Calculated properties

According to vdW-DF-cx, rhombohedral AsIn2N [R3m] (keeping the In2NSb lattice) (remark: doubtful) has a ⟨v_F⟩ of 3.761 10⁵ m/s.

At the HSE06 level, Ni2CuGa [P4/mmm] (remark: doubtful) shows a ⟨v_F⟩ of 6.989 10⁵ m/s.